First-principles data

Crystal, Symmetry, Case, Functional, Remark, Total magnetic moment per atom [μB per atom], expt.
L12 MnPt3, Pm-3m, +2% biaxial strain in the (111) plane, GGA-PBEsol, -, 1.1, "unstrained MnPt3 (Cu3Au type, Pm-3m): saturation moment per atom = 1.01 μB (0 K, ordered state)"
InGa3TiSb5, R3m, on the lattice of InGa3AlSb5, WC, -, 0.1, -
Cs2MoCl5, P4/mmm, -, HISS, not the ground state, 0.4, -
EuAl2GaSi (europium aluminum gallium silicide), #107, -, r2SCAN+SOC, -, 1.4, -
GdIr2Ga2 intermetallic, #139, uniaxially strained by -1% along [001], HSE, -, 1.4, -
Cl4 In1 Mo1 O1, #5, -, r²SCAN, -, 0.1, -
Br1 Cl1 V1, #156, -, DFT-LDA, not the ground state, 1.0, -
TiPd5Si4 (titanium palladium silicide), #123, -, r²SCAN, -, 0.1, -
Rb2MnI4, I4/mmm, "-2.25% biaxial strain in the (001) plane, other dimensions held", r²SCAN, -, 0.0, -
Pt2CoIn intermetallic, #123, with the lattice vectors of Pt2AuIn, r²SCAN, -, 0.5, -
Cl3 F1 Rb2 V1, #71, "+2.4% [001] uniaxial strain, lateral dimensions fixed", mBEEF, not the ground state, 0.4, -
Hf1 S2 Se2 V1, #12, -, r2SCAN+rVV10, -, 0.2, -
L12 FeCu3, -, -, EV93, not the ground state, 0.7, -
CrRu2Sn, R-3m, -, GGA-PBEsol, -, 0.0, -
Rb2CrH5 (rubidium chromium hydride), #123, -, r2SCAN+rVV10, not the ground state, 0.4, -
InGaAlVAs4, Pm, +1.6% uniaxial strain along [100], r2SCAN0, -, 0.2, -
Na3CrH6 (sodium chromium hydride), #148, -, vdW-DF-cx, -, 0.3, -
Ti3Mo2Co, P4/mmm, -, r²SCAN, -, 0.0, -
Br6 H1 Os1, #12, at 4 GPa, r2SCAN+SOC, -, 0.0, -
F1 Gd1 Te1, #129, -, GGA-PBEsol, -, 2.3, -
Co2Fe3 intermetallic, #12, ε_biax = +1.2% in the (001) plane, N12, -, 2.2, -
LiOsCl6 (lithium osmium chloride), #2, -, optPBE-vdW, -, 0.0, -
ScCo2Hf intermetallic, #225, -, GGA-PBEsol, -, 0.2, -
Mn1 O6 Sr2 Te1, #87, -, EV93, not the ground state, 0.5, -